According to DFT (r2SCAN), an As-for-C substitution (next to 1 Si) in trigonal SnSi4C3Ge2 (P3m1, trigonal) (substituted fraction x = 1/9) has a density of states within about 0.4 eV of the Fermi level of 0.166 states/eV per atom.
At the TM level, a Cd-for-Al substitution (8-fold site) in tetragonal NbCo2Al3 (P4/mmm, tetragonal) (substituted fraction x = 1/12) shows a density of states within about 0.4 eV of the Fermi level of 0.510 states/eV per atom.